First-principles data

Compound; Space group; Case; Functional; Remark; Phonon frequency at 50% cumulative lattice thermal conductivity [THz]; MFP below which phonons contribute 50% of the lattice thermal conductivity [nm]
cubic boron arsenide; F-43m, no. 216; Mo on the B site, charge state q = 0, spin S = 1/2, defect density 1×10²⁰ cm⁻³, relaxation time approximation at 300 K; r2SCAN + T-matrix and Boltzmann transport; "this method missed its lab check; leaves out scattering by the defect's spin or reorientation; rough, as its electronic state depends on the k-points"; 3.6; 150